Computed values

formula & system & method & remark & result \\
\hline
metathesis reaction PtCl₂(CO)₂ + AlI₃ → PtClI(CO)₂ + AlClI₂ in the gas phase & - & transition-state theory with Eckart tunneling on PW6B95-D3(BJ)//ωB97X-D3(BJ) & not checked against measurements; overstated, as the saddle lies below the reactants & log10 of the rate constant in cm³ molecule⁻¹ s⁻¹ (100 °C, high-pressure limit) -9.8; log10 of the rate constant in cm³ molecule⁻¹ s⁻¹ (200 °C, high-pressure limit) -9.8; log10 of the rate constant in cm³ molecule⁻¹ s⁻¹ (300 °C, high-pressure limit) -10.1; log10 of the rate constant in cm³ molecule⁻¹ s⁻¹ (400 °C, high-pressure limit) -10.8 \\
the gas-phase silylation In(CH3)3 + SiH2Cl2 → In(SiHCl2)(CH3)2 + CH4 & - & transition-state theory with Eckart tunneling on ωB97M-V//ωB97X-D3(BJ) & not checked against measurements & log10 of the rate constant in cm³ molecule⁻¹ s⁻¹ (100 °C, high-pressure limit) -34.7; log10 of the rate constant in cm³ molecule⁻¹ s⁻¹ (200 °C, high-pressure limit) -30.7; log10 of the rate constant in cm³ molecule⁻¹ s⁻¹ (300 °C, high-pressure limit) -27.9; log10 of the rate constant in cm³ molecule⁻¹ s⁻¹ (400 °C, high-pressure limit) -26.0 \\
reaction of WO$_2$Cl$_2$ with HCOOH to form WO$_2$(HCOO)Cl and HCl in the gas phase & - & transition-state theory with Eckart tunneling on PW6B95-D3(BJ)//ωB97X-D3(BJ) & the same calculation in ωB97M-V missed its lab check on rates; a lower saddle may exist & log10 of the rate constant in cm³ molecule⁻¹ s⁻¹ (100 °C, high-pressure limit) -19.0; log10 of the rate constant in cm³ molecule⁻¹ s⁻¹ (200 °C, high-pressure limit) -18.0; log10 of the rate constant in cm³ molecule⁻¹ s⁻¹ (300 °C, high-pressure limit) -17.3; log10 of the rate constant in cm³ molecule⁻¹ s⁻¹ (400 °C, high-pressure limit) -16.8 \\
the gas-phase ligand exchange SiH2I2 + SiH3N(CH3)2 → SiHI2N(CH3)2 + SiH4 & - & transition-state theory with Eckart tunneling on PW6B95-D3(BJ)//ωB97X-D3(BJ) & not checked against measurements; part of the path wasn't followed, so the barrier may be higher & log10 of the rate constant in cm³ molecule⁻¹ s⁻¹ (100 °C, high-pressure limit) -25.6; log10 of the rate constant in cm³ molecule⁻¹ s⁻¹ (200 °C, high-pressure limit) -23.6; log10 of the rate constant in cm³ molecule⁻¹ s⁻¹ (300 °C, high-pressure limit) -22.3; log10 of the rate constant in cm³ molecule⁻¹ s⁻¹ (400 °C, high-pressure limit) -21.3 \\
reaction of Pt(CH$_2$CHCH$_2$)$_2$ with HCOOH to form Pt(CH$_2$CHCH$_2$)(HCOO) and CH$_3$CHCH$_2$ in the gas phase & - & transition-state theory with Eckart tunneling on PBE0-D3(BJ)//ωB97X-D3(BJ) & the same calculation in ωB97M-V missed its lab check on rates; part of the path wasn't followed, so the barrier may be higher & log10 of the rate constant in cm³ molecule⁻¹ s⁻¹ (100 °C, high-pressure limit) -20.5; log10 of the rate constant in cm³ molecule⁻¹ s⁻¹ (200 °C, high-pressure limit) -19.3; log10 of the rate constant in cm³ molecule⁻¹ s⁻¹ (300 °C, high-pressure limit) -18.4; log10 of the rate constant in cm³ molecule⁻¹ s⁻¹ (400 °C, high-pressure limit) -17.8 \\
gas-phase reaction SiCl3(CH2CH2CH3) + cyclo[CH2SiH2CH2SiH2] → SiCl2(CH2CH2CH3)(CH2SiH2CH2SiH2Cl) & second reactant: a molecular model of a carbosilane ring of two Si; surface modeled: a low-k organosilicate & transition-state theory with Eckart tunneling on PW6B95-D3(BJ)//ωB97X-D3(BJ) & not checked against measurements & log10 of the rate constant in cm³ molecule⁻¹ s⁻¹ (100 °C, high-pressure limit) -38.9; log10 of the rate constant in cm³ molecule⁻¹ s⁻¹ (200 °C, high-pressure limit) -34.1; log10 of the rate constant in cm³ molecule⁻¹ s⁻¹ (300 °C, high-pressure limit) -30.9; log10 of the rate constant in cm³ molecule⁻¹ s⁻¹ (400 °C, high-pressure limit) -28.6 \\
homogeneous gas reaction MoO$_2$I$_2$ + SiH$_4$ → Mo(SiH$_3$O)(OH)I$_2$ (addition route) & - & transition-state theory with Eckart tunneling on PBE0-D3(BJ)//ωB97X-D3(BJ) & not checked against measurements; needs a change of spin, so may be far slower; may be far slower at low pressure; a path in another spin may be far faster & log10 of the rate constant in cm³ molecule⁻¹ s⁻¹ (100 °C, singlet path, high-pressure limit) -35.3; log10 of the rate constant in cm³ molecule⁻¹ s⁻¹ (200 °C, singlet path, high-pressure limit) -30.9; log10 of the rate constant in cm³ molecule⁻¹ s⁻¹ (300 °C, singlet path, high-pressure limit) -27.9; log10 of the rate constant in cm³ molecule⁻¹ s⁻¹ (400 °C, singlet path, high-pressure limit) -25.7 \\
Mo(CO)₅ + H₂O → MoH(OH)(CO)₅ (gas phase, oxidative addition) & - & transition-state theory with Eckart tunneling on PBE0-D3(BJ)//ωB97X-D3(BJ) & the same calculation in ωB97M-V missed its lab check on rates; may be far slower at low pressure & log10 of the rate constant in cm³ molecule⁻¹ s⁻¹ (100 °C, high-pressure limit) -28.4; log10 of the rate constant in cm³ molecule⁻¹ s⁻¹ (200 °C, high-pressure limit) -25.1; log10 of the rate constant in cm³ molecule⁻¹ s⁻¹ (300 °C, high-pressure limit) -22.9; log10 of the rate constant in cm³ molecule⁻¹ s⁻¹ (400 °C, high-pressure limit) -21.3 \\